First-principles data

* ZrPdAl [Imma]: SevenNet-l3i5 (machine-learned potential) volume 17.4 Å³ per atom
* NiTiZr [P4/nmm]: hybrid DFT (HSE06) formation energy -0.22 eV per atom